First-principles data

RPBE ΔSCF on r2SCAN+rVV10 geometries predicts that a surface Ir atom (bonded to 9 Ir, and to N of the adsorbate; 0.1 Å above the adsorbate-free surface's top heavy atom) beside intact adsorbed NH3 on Ir(111) (clean surface) (surface concentration Γ = 0.98 nm⁻²) has a core-level Ir 4f7/2 binding energy (from the Fermi level, calibrated to one measured line) of 60.72 eV and a core-level Ir 4f7/2 binding-energy shift (relative to the substrate's own line) of -0.09 eV.